Simulation summary

| compound | case | theory | remark | energy of the transition state less that on the clean surface, both relative to the gas [eV] |
|---|---|---|---|---|
| reaction Ir(cod)(Cp)* → Ir(cyclo[CCHCHCHCH])(cod)* + H* on Ir(111) precovered with 5.6 CO per nm² | 1.61 nm² cell, cod: 1,5-cyclooctadiene | RPBE//rev-vdW-DF2 | the barrier may be too low, as DFT didn't follow the whole path | 0.80 |
| reaction NiCp(NO)* → Ni(cyclo[CCHCHCHCH])(NO)* + H* on Ni/Si-terminated NiSi(111) precovered with 2.6 Si per nm² | 1.16 nm² cell | rev-vdW-DF2 | this method missed its lab check on clean surfaces' barriers; it binds differently on the clean surface | 0.52 |
| the reaction (CH3)2NNH2* → N(CH3)2* + NH2* on Mo(110) precovered with 10.7 NH per nm² | 1.12 nm² cell | rev-vdW-DF2 | this method missed its lab check on clean surfaces' barriers; it binds differently on the clean surface; further bonds break past the saddle | 1.55 |
| reaction Ti(N(CH3)2)2Cl2* → Ti(N(CH3)2)Cl2* + N(CH3)2* on Al-terminated Al3Ti(110) precovered with 17.9 Ti per nm² | 1.4 nm² cell | r²SCAN+rVV10//rev-vdW-DF2 | the same calculation in rev-vdW-DF2 missed its lab check on clean surfaces' barriers; the surface itself rearranges; may include the slab's own magnetism; the program warned about an electronic state | -4.33 |